Calculated properties

| Compound | System | Method | Remark | Segregation energy from the fifth atomic layer to the top atomic layer (a site that bears an adatom) (negative if favourable) [eV] |
|---|---|---|---|---|
| InN(0001)-(2×2)-In_ad, clean surface | neutral Ga atom on In's site, cell cross-section 1.30 nm² parallel to the surface | RPBE//r2SCAN+rVV10 | r2SCAN+rVV10 missed its lab check | 0.00 |